DFT results

HSE gives AgCuSc2Te4 [P3m1] a calculated minimum direct energy gap of 1.62 eV, a theoretical density of 5.74 g/cm3 and a formation energy with respect to competing phases of -1 meV atom⁻¹.
GGA-PBEsol predicts that RuPt [P-6m2] has a theoretical density of 17.30 g/cm3, a formation energy with respect to competing phases of 159 meV atom⁻¹ and a DOS at the Fermi level of 1.36 per eV per atom.
r²SCAN gives InAlF4 [Pnma] a ΔEf of -3.2 eV/atom.
r²SCAN gives Hf4InGaC2 [Pmma] a G of 104 GPa and an E-modulus of 251 GPa.